Simulation summary

compound & space group & functional & result \\
\hline
Na3LiB4C4 & P-6m2 & SCAN+rVV10 & theoretical Eg (direct) 1.196 eV \\
CsNaBr2 & P4/nmm & PET-OMAD-S (machine-learned potential) & volume 37.5 Å3/atom \\